DFT results

With PBEsol, we obtain for the (1 1 0) surface of InZn$_2$Mg$_3$ (P4/mmm) (9.2 Å slab) (remark: doubtful) an average DOS within approximately ±0.2 eV of the Fermi level of 0.475 states/eV per atom.

With AM05, we obtain for a Zr atom occupying a Mo lattice site in rhombohedral MoB$_2$ (1 of 8 replaced) an average DOS within approximately ±0.4 eV of the Fermi level of 0.276 states/eV per atom.

With DD-r²SCANH, we obtain for a neutral Sn interstitial in Mg3Ga2SnO8 (Cm) (28-atom cell) a calculated largest E$_g$ near the Fermi energy of 2.614 eV and a calculated electronic gap between occupied and empty levels of 2.614 eV.

With HSE06, we obtain for a Si atom occupying an In lattice site in InTi$_3$N (C2/m) (1 of 6 replaced) an average DOS within approximately ±0.4 eV of the Fermi level of 0.417 states/eV per atom.

With PBEsol, we obtain for the neutral Y vacancy (next to 4 Ca and 8 Y) in Y$_2$MgCa (P4mm) (32-atom supercell) an average DOS within approximately ±0.4 eV of the Fermi level of 1.302 states/eV per atom.

With B3PW91, we obtain for a Bi atom occupying a P lattice site in chalcopyrite MgGeP$_2$ (with 5% bismuth) a calculated largest E$_g$ near the Fermi energy of 2.330 eV and a calculated electronic gap between occupied and empty levels of 2.330 eV. Experiment gives undoped MgGeP2 (sphalerite, F-43m) a band gap of 2.0 eV.

With HSE06+D3(BJ), we obtain for VHgO$_3$ (P-1) a calculated E$_{gap}$ of 2.91 eV.

With r²SCAN, we obtain for Hf substituting for Ti in TiRhCu4 (F-43m) (1 in 4) an average DOS within approximately ±0.4 eV of the Fermi level of 0.609 states/eV per atom.